Simulation summary

rhombohedral AlF3(11-20) on top of cubic VFeSb(110) / r2SCAN+rVV10 with HSE06 band edges / valence band step from the substrate to the film -6.88 eV / conduction band step from the substrate to the film 2.42 eV
Sc5Si3 contact on ZnO(000-1) / DFT-r2SCAN / interface energy E_int -4.37 J/m^2
HfGe contact on 6H-SiC(000-1) / r2SCAN with HSE06 band edges (remark: this method failed its lab check) / ΦBn 1.04 eV / ΦBp 1.86 eV
orthorhombic AgCd2GaS4(100) covered by trigonal Sc2C(01-11) / r2SCAN+rVV10 / closest atomic contact across the interface 1.97 Å / interface dipole Δ -1.24 eV
Hg0.125Mg0.875S0.9375Se0.0625/GaAs heterojunction on a (110) GaAs substrate / HSE06+SOC / valence band step from the second layer to the first layer -2.036 eV / calculated band gap Eg of the first layer 3.379 eV / calculated band gap Eg of the second layer 1.304 eV
CaMg2 contact on 6H-SiC(0001) / DFT-r2SCAN / interface energy E_int 1.19 J/m^2
rhombohedral Bi2Se3(0001) covered by cubic TbAs(100) / r2SCAN+rVV10 (remark: this method failed a lab check: work of separation) / interface separation energy 0.47 J/m^2
rhombohedral RbLaO2(10-14) on top of tetragonal CuAlS2(110) / r2SCAN+rVV10 with HSE06 band edges / valence band step from the substrate to the film -0.99 eV / conduction band step from the substrate to the film 0.62 eV
Ni3Si on Si(001), with segregated Pt / r2SCAN with HSE06 band edges (remark: this method failed its lab check) / ΦBn 0.75 eV / ΦBp 0.37 eV
NiB contact on c-BN(110) / DFT-r2SCAN / interface energy E_int 3.82 J/m^2
a-La0.6Al0.4O1.5/4H-SiC interface / DFT-r2SCAN (remark: a learned potential made the glass) / density of the insulating layer 5.110 g/cm3 / optical permittivity of the dielectric 3.589
W(110) on VB(101) (CrB structure) / r2SCAN+rVV10 / work of interfacial separation per unit area 5.38 J/m^2 / adhesion energy Wad (capped at twice the metal's surface energy) 5.38 J/m^2 / Young contact angle θY 68 ° / interfacial distance 1.65 Å
tetragonal HgCdTe2(001) [zincblende (100)] on top of monoclinic Al2O3(100) / r2SCAN+rVV10 with HSE06 band edges / valence band step from the substrate to the film 3.22 eV / conduction band step from the substrate to the film -2.98 eV
Pt contact on ZnS(001) / DFT-r2SCAN / interface energy E_int 0.90 J/m^2
tetragonal Ca4Bi2O(001) on top of cubic SiC2N4(100) / r2SCAN+rVV10 with HSE06 band edges / valence band step from the substrate to the film 3.74 eV / conduction band step from the substrate to the film -0.90 eV
rhombohedral CuRhO2(11-20) covered by hexagonal V2AlC(0001) / r2SCAN+rVV10 / closest atomic contact across the interface 1.78 Å / interface dipole Δ 0.21 eV
Be substituting for Ga at the Pt(311)/GaN(10-10) interface, 2.02 × 10¹⁴ atoms per square centimeter / DFT-HSE06 (remark: an idealized interface; the same calculation in r2SCAN failed its lab check on Si and Ge) / energy difference ΔE (Ga site in the bulk-like region of GaN minus main interfacial site) 1.78 eV / relative energy (substituting for Ga in atomic layer 3 of GaN, vs. main interface site) 0.77 eV / energy difference ΔE for Ga-site substitution in the first GaN atomic layer, measured from the main interface site 0.00 eV
P-3m1 Co2AlSi2(11-20) on Fm-3m ScN(100) / r2SCAN+rVV10 / closest atomic contact across the interface 1.83 Å / interface dipole Δ 1.87 eV
rhombohedral RbLuS2(10-14) covered by orthorhombic BaCu4S3(011) / r2SCAN+rVV10 / interface separation energy 0.72 J/m^2 / closest atomic contact across the interface 2.27 Å / interface dipole Δ 0.61 eV
I-42d ZnGeAs2(101) on I-42d CuGaSe2(101), fit 2 / r2SCAN+rVV10 (remark: this method missed its lab check) / valence band step from the substrate to the film 0.07 eV / conduction band step from the substrate to the film 0.09 eV
NbGe2 contact on BAs(110) / DFT-r2SCAN / interface energy E_int 1.47 J/m^2
hexagonal NbSi2(10-10)/cubic CdTe(110) / r2SCAN+rVV10 with HSE06 band edges (remark: this method failed a lab check: a barrier's change between two metals on one substrate) / ΦBn 0.30 eV / ΦBp 0.99 eV
K(110)/Ta2Si(112) interface / r2SCAN+rVV10 / work of interfacial separation per unit area 1.13 J/m^2 / adhesion energy Wad (capped at twice the metal's surface energy) 0.26 J/m^2 / Young contact angle θY 0 ° / interfacial distance 2.53 Å
crystalline Al3Nb/a-HfSiO4 gate stack, with 2 O/nm² at the interface / DFT-r2SCAN (remark: a learned potential made the glass; this method failed its lab check) / effective work function 3.986 eV